Simulation summary

PET-MAD-S 1.6 (machine-learned potential) predicts that K₂ScF₅ (space group P4/mmm) has a volume of 18.4 Å³ per atom. r2SCAN predicts that LiMgPtP (space group F4̄3m) has a volume of 14.2 Å³ per atom. r2SCAN+SOC gives Pb4SSeTe2 (space group Pmm2) a volume of 31.7 Å³ per atom. r2SCAN predicts that K₅CuO₄ (space group C2/m) has a volume of 19.1 Å³ per atom.